Computed values

Crystal & Symmetry & System & Method & Remark & Result \\
\hline
H3O⁺-mediated Al–N bond hydrolysis in Al(OH)2(H2O)–NHAl(OH)2(H2O) (AlN cluster model) in aqueous solution & - & hydrolysis reaction, 3 additional explicit waters, etchant concentration 1 mol/L & ωB97M-V/SMD//B3LYP-D4 & this method missed its lab check; includes the metal's uptake of water; the metal may hold too few waters; forms with a further bridge, which can be much lower, were left out & electronic energy ΔE of the prereaction complex referenced to the free reactants -120.5 kJ mol⁻¹; TS electronic energy relative to free reactants (Al-N bond breaking) -41.4 kJ mol⁻¹; electronic energy change from the isolated reactants to the product complex -140.5 kJ mol⁻¹ \\
cubic Cu2O (cuprous oxide) & #224 & N_O, lowest-energy configuration for each charge state & r²SCAN & one charge would lose its carrier to a band; not checked against measurements & (+/0) level relative to the valence band maximum -0.13 eV; ∂(ε(+1/0) − E_VBM)/∂P 0 meV/GPa; d[EC − ε(+1/0)]/dP 18 meV/GPa \\
2-atom Cu nucleus on H-terminated Si(111) (1 H per top Si) & - & without surface reaction & GGA-PBEsol & the same calculation in r2SCAN+rVV10 missed its lab check; rests on an intact structure that is metastable against reacting with the surface & energy of the heaped or upright form less the flat-lying form 0.15 eV \\
gaseous GaClI & - & name: chloroiodogallium & binary-encounter-Bethe (BEB) theory on Hartree-Fock orbitals with an ωB97M-V threshold & not checked against measurements & total electron-impact ionization cross section at 70 eV 11.1 Å²; total electron-impact ionization cross section at 100 eV 10.4 Å²; total electron-impact ionization cross section at 200 eV 7.91 Å²; total electron-impact ionization cross section at 500 eV 4.62 Å²; total electron-impact ionization cross section at 1000 eV 2.83 Å² \\
Cu substituting for Ni at the (011) twin boundary in MnP-type NiSi & - & one solute atom per 0.66 nm² & r²SCAN & not checked against measurements & solute-induced change in the work of separation per solute atom in the Rice-Wang model, lowest-energy site on either fracture surface (negative = embrittling) -0.16 eV; change in the Griffith work of interfacial separation due to the solute (most stable site on either fracture surface) -0.04 J m-2; ΔE_seg,surf vs substitutional site in bulk NiSi, most stable site on either fracture surface, negative if bound -0.46 eV \\
isolated neutral Br–Bi atom pair & - & CM-frame energies, classical scattering off the repulsive wall of the lowest electronic state found & scalar-relativistic LDA & not checked against measurements & transport cross section at 100 eV 5.44 Å²; transport cross section at 300 eV 3.47 Å²; transport cross section at 1000 eV 1.97 Å²; transport cross section at 3000 eV 1.07 Å² \\
indium zinc oxide (amorphous, 1 In per 3 Zn) & - & O atom (bonded to 4 Zn; 3.52 Å from the defect) at interstitial H (charge -1; as a hydroxyl; nearest metals Zn at 2.4 Å, Zn at 2.4 Å, In at 2.5 Å, In at 2.6 Å and Zn at 3.4 Å) & r²SCAN & not checked against measurements; a learned potential made the glass; it may ionize in a larger cell; metals trap two of the electrons, and in HSE06 such forms are almost never as stable as charge +1; without the cell's charged background, about 0.2 eV higher per unit of positive charge; with the core hole its sign may differ & initial-state O 1s core-level shift (CLS) from the mean O binding energy in the defect-free film -0.19 eV; initial-state oxygen 1s core-electron binding energy minus that of the same atom without the defect 0.10 eV \\
O-substitutional C in freestanding ML BiOCl & - & - & r2SCAN+rVV10 + spin-orbit coupling & such values missed their lab check & (2+/2−) level relative to the valence band maximum 1.64 eV; (2+/2−) level's depth below the conduction band minimum 1.21 eV; absolute (+2/-2) transition level (vacuum level = 0) -6.10 eV \\